DFT results

ZrWSn₂S₈ (space group C2/m, monoclinic) by PBEsol -> bulk modulus 33 GPa
ScTi5 (space group P-62m) by PBEsol -> bulk modulus 104 GPa